First-principles data

Formula; Method; Remark; Migration barrier of the pair of substitutional Ta and a vacancy on Rh sites (along [-111]) [eV]; Migration barrier of the pair of substitutional Ta and a vacancy on Rh sites (along [1-45]) [eV]
Ta GB diffusion in fcc Rh (along the Σ7 (321)[1̄11] symmetric tilt GB); r2SCAN; this method missed its lab check; 0.98; 1.11